crystal	symmetry	theory	highest polar longitudinal frequency [cm-1]
Cl$_{2}$OOs	Immm	r2SCAN+rVV10 and HSE06	950